Calculated properties

Crystal  Space group  Method  Result
AlOsO4  P-1  r2SCAN meta-GGA  density ρ 8.14 g/cm^3; energy relative to the most stable decomposition products 41 meV per atom; crystal binding energy relative to isolated atoms 5.82 eV per atom
Na4Sr4Ti3GeRu4O24  P-43m, #215  r2SCAN meta-GGA  density ρ 5.23 g/cm^3; energy relative to the most stable decomposition products 38 meV per atom; crystal binding energy relative to isolated atoms 5.35 eV per atom
AlCo2LaO5  P1, #1  r2SCAN+U  density ρ 6.34 g/cm^3; energy relative to the most stable decomposition products 51 meV per atom
VSc2CoN4  P1, #1  r2SCAN meta-GGA  density ρ 5.09 g/cm^3; energy relative to the most stable decomposition products 245 meV per atom; crystal binding energy relative to isolated atoms 5.76 eV per atom; N(EF) 0.13 per eV per atom
V3O4  I41/amd, #141  r2SCAN+U  density ρ 4.77 g/cm^3; energy relative to the most stable decomposition products -2 meV per atom
Re3Tl2Cl18  P1, #1  r2SCAN+rVV10  density ρ 4.49 g/cm^3; energy relative to the most stable decomposition products 22 meV per atom; crystal binding energy relative to isolated atoms 3.20 eV per atom
Ga3SbAs2  C2  r2SCAN+rVV10  density ρ 5.47 g/cm^3; energy relative to the most stable decomposition products 18 meV per atom; crystal binding energy relative to isolated atoms 3.35 eV per atom
ZrAl2S5  I-4, #82  r2SCAN+rVV10  density ρ 3.12 g/cm^3; energy relative to the most stable decomposition products 54 meV per atom; crystal binding energy relative to isolated atoms 5.01 eV per atom
Ir2BiO7  C2/c, #15  r2SCAN+rVV10  density ρ 9.75 g/cm^3; energy relative to the most stable decomposition products 37 meV per atom; crystal binding energy relative to isolated atoms 4.70 eV per atom; N(EF) 0.33 per eV per atom
TcRuO4  P21, #4  r2SCAN meta-GGA  density ρ 6.93 g/cm^3; energy relative to the most stable decomposition products 14 meV per atom; crystal binding energy relative to isolated atoms 5.40 eV per atom
Au3Ir2  R-3m, #166  r2SCAN meta-GGA  density ρ 20.03 g/cm^3; energy relative to the most stable decomposition products 163 meV per atom; crystal binding energy relative to isolated atoms 4.74 eV per atom; N(EF) 0.68 per eV per atom
YBiIn2O6  P21/m  r2SCAN+rVV10  density ρ 7.85 g/cm^3; energy relative to the most stable decomposition products 39 meV per atom; crystal binding energy relative to isolated atoms 5.17 eV per atom